{"formula": "adsorbate-free rutile-type GeO2(110)", "case": "ordered monolayer of the phosphonic acid C6H7O3P (R-PO(OH)2 → RPO3H* + H*, R = phenyl, H* on a surface anion), packing density 4.2 molecules/nm², 3 per supercell", "xc": "optB88-vdW on rev-vdW-DF2 geometries", "remark": "not checked against measurements; sensitive to the slab's thickness; not every molecule is bonded to the surface; protons moved, so the layer isn't quite the equation's product", "grafting energy per molecule from the vapour onto the ungrafted surface (favourable when negative) [eV]": -2.88}
{"formula": "bare WC(0001), ending in W", "case": "ordered monolayer of the thiol C8H18S (R-SH → RS* + ½ H2, R = octyl), packing density 5.47 molecules/nm², 2 per supercell", "xc": "BEEF-vdW on rev-vdW-DF2 geometries", "remark": "not checked against measurements", "grafting energy per molecule from the vapour onto the ungrafted surface (favourable when negative) [eV]": -2.12, "Φ_bare [eV]": 5.09}
{"formula": "bare wurtzite ZnO(10-10)", "case": "ordered monolayer of the carboxylic acid C13H23F3O2 (R-COOH → RCOO* + H*, R = 12,12,12-trifluorododecyl, H* on a surface anion), packing density 2.39 molecules/nm², 2 per supercell", "xc": "rev-vdW-DF2", "remark": "not checked against measurements", "grafting energy per molecule from the vapour onto the ungrafted surface (favourable when negative) [eV]": -3.18, "reaction energy per unit area relative to the uncoated surface and gas-phase molecules (negative = favorable) [eV/nm²]": -7.6}
{"formula": "adsorbate-free Al(111) surface", "case": "ordered monolayer of the carboxylic acid C19H38O2 (R-COOH → RCOO* + ½ H2, R = octadecyl), packing density 4.84 molecules/nm², 1 per supercell", "xc": "BEEF-vdW on rev-vdW-DF2 geometries", "remark": "not checked against measurements; a thicker slab binds a little more weakly", "grafting energy per molecule from the vapour onto the ungrafted surface (favourable when negative) [eV]": -2.61}